We ran HSE06 on an added C atom (bonded to 1 O at 1.35 Å and 2 Si at 1.80 to 1.84 Å; 4.5 Å into the amorphous SiO2 from the interface) at interstitial C (charge -1; spin moment 1 μB; 4.5 Å into the amorphous SiO2 from the interface) in a stack of SiO₂ on (112̄0) 4H-SiC (remark: one small model of the interface) and found that its carbon partial atomic charge (IAO scheme, ground state) is -0.47 e.